Q: What does SOGGA11 give for N replacing O in Sc₃ZnO (P6₃/m) (1 in every 6 substituted) (remark: doubtful: it includes the strain energy of another functional's geometry)?
A: The ΔE_sub is 1.44 eV.

Task: estimate the DFT (r2SCAN) result for Sn replacing In (site 1 of 2) in InAlP₂ (Aem2) (1 in every 8 substituted) (remark: doubtful).
Answer: ΔE_sub 1.47 eV

Q: What does DFT (PBEsol) give for W substituting for Ni in Ni (Fm-3m) (1 in 27) (remark: doubtful)?
A: The ΔE_sub is -0.38 eV.

Task: estimate the MACE-MPA-0 (machine-learned potential) result for Mo replacing Cr in CrPd₃Au₂ (C2/m) (1 in every 6 substituted) (remark: not the ground state).
Answer: ΔE_sub 0.08 eV

Task: estimate the DFT (r2SCAN) result for Ca replacing Mg in Ba₂SrMg (P4/mmm) (1 in every 8 substituted).
Answer: ΔE_sub 0.32 eV

Q: What does DFT (PBEsol) give for Cd replacing Zn (4-fold site) in LaZn₃In (C2/m) (1 in every 18 substituted)?
A: The ΔE_sub is 0.04 eV.

Task: estimate the PET-OMat-S (machine-learned potential) result for Ga substituting for Al in WCrFeAl (F-43m) (1 in 8).
Answer: ΔE_sub 0.54 eV

Task: estimate the PET-OMat-S (machine-learned potential) result for Se replacing P (site 4 of 8) in TlP₅ (Pmc2₁) (1 in every 20 substituted).
Answer: ΔE_sub -0.19 eV

Q: What does hybrid DFT (HSE06) give for Pb replacing Si in thortveitite-type Sc₂Si₂O₇ (1 in every 6 substituted)?
A: The ΔE_sub is 7.86 eV.

Task: estimate the DFT (PBEsol) result for Ag substituting for Ir in L12 TaIr3 (Pm-3m) (1 in 24).
Answer: ΔE_sub 2.02 eV

Task: estimate the DFT (LDA) result for P substituting for O (site 3 of 4) in YInO3 (P63cm) (1 in 18) (remark: doubtful: it includes the strain energy of another functional's geometry).
Answer: ΔE_sub 7.77 eV

Q: What does DFT (r2SCAN) give for In replacing Sr in SrLu₂O₄ (Cmcm) (1 in every 4 substituted)?
A: The ΔE_sub is 4.79 eV.

Q: What does hybrid DFT (HSE06) give for Sb replacing Ge (site 1 of 4) in LaYNi₂Ge₄ (C2) (1 in every 16 substituted)?
A: The ΔE_sub is 0.30 eV.

Q: What does PET-OMat-S (machine-learned potential) give for Br substituting for Se (next to 4 Hg) in BeHg3Se2Te2 (Pmm2) (1 in 8)?
A: The ΔE_sub is -0.27 eV.

Task: estimate the PET-OMat-S (machine-learned potential) result for Ge replacing S (site 4 of 6) in NbS₃-I (1 in every 24 substituted) (remark: doubtful: it includes the strain energy of another functional's geometry).
Answer: ΔE_sub 2.14 eV

Task: estimate the r²SCAN+D3(BJ) result for O substituting for Cl in Fr2ScAgCl6 (I4/mmm) (1 in 18).
Answer: ΔE_sub 2.08 eV

Task: estimate the DFT (r2SCAN) result for Sb replacing Te in MgCd₃Te₄ (P4̄3m) (1 in every 16 substituted).
Answer: ΔE_sub 2.00 eV

Task: estimate the DFT (PBEsol) result for Lu replacing Mn in Heusler MnFe₂Si (1 in every 8 substituted).
Answer: ΔE_sub 0.52 eV

Q: What does DFT (PBEsol) give for Cu substituting for Si in akimotoite (MgSiO3) (R-3) (1 in 8)?
A: The ΔE_sub is 8.25 eV.

Q: What does PBEsol+D3(BJ) give for I replacing Se in LiAgGa₂Se₄ (I4̄) (1 in every 20 substituted) (remark: doubtful: it includes the strain energy of another functional's geometry)?
A: The ΔE_sub is 1.16 eV.

Task: estimate the MACE-MPA-0 (machine-learned potential) result for P replacing S in BaAu₂SnS₄ (I222) (1 in every 16 substituted).
Answer: ΔE_sub 1.13 eV

Task: estimate the DFT (PBEsol) result for Si replacing Al in SrTaIr₂Al (I4̄m2) (1 in every 5 substituted).
Answer: ΔE_sub 0.02 eV

Task: estimate the rMS-RPBEl result for Ge replacing In (next to 2 As and 2 P) in In₅GaP₄As₂ (P4̄m2) (1 in every 10 substituted) (remark: doubtful: it includes the strain energy of another functional's geometry).
Answer: ΔE_sub 1.13 eV

Q: What does r²SCAN+D3(BJ) give for C replacing Se in wurtzite CdSe (P6₃mc) (1 in every 18 substituted) (remark: doubtful: it includes the strain energy of another functional's geometry)?
A: The ΔE_sub is 6.46 eV.

Q: What does MACE-MPA-0 (machine-learned potential) give for Si replacing Al in SrGa₂Al (Pnma) (1 in every 8 substituted)?
A: The ΔE_sub is 0.33 eV.

Q: What does PET-OMat-S (machine-learned potential) give for As replacing Se (next to 2 Hg and 2 Zn) in CdHg₂Zn₂Se₅ (F222) (1 in every 15 substituted)?
A: The ΔE_sub is 1.26 eV.

Q: What does vdW-DF2 give for N replacing O (site 7 of 7) in CsHS₂O₇ (P1̄) (1 in every 28 substituted) (remark: doubtful: it includes the strain energy of another functional's geometry)?
A: The ΔE_sub is 3.89 eV.

Q: What does DFT (r2SCAN) give for Ni substituting for Pd in PdCuAl2 (Fm-3m) (1 in 8)?
A: The ΔE_sub is 0.47 eV.

Task: estimate the DFT (r2SCAN) result for C replacing N (3-fold site) in hexagonal W₂N₃ (1 in every 24 substituted) (remark: doubtful: it includes the strain energy of another functional's geometry).
Answer: ΔE_sub 2.26 eV

Q: What does rev-vdW-DF2 give for Bi substituting for Al (site 2 of 2) in D022 TiAl3 (I4/mmm) (1 in 27) (remark: doubtful: it includes the strain energy of another functional's geometry)?
A: The ΔE_sub is 1.35 eV.

Q: What does WC give for Be replacing Ga (site 2 of 2) in CaGa₄O₇ (C2/c) (1 in every 8 substituted) (remark: doubtful: it includes the strain energy of another functional's geometry)?
A: The ΔE_sub is 0.81 eV.

Q: What does PET-OMat-S (machine-learned potential) give for Ag replacing Au in AuNiSb (F4̄3m) (1 in every 8 substituted)?
A: The ΔE_sub is 0.17 eV.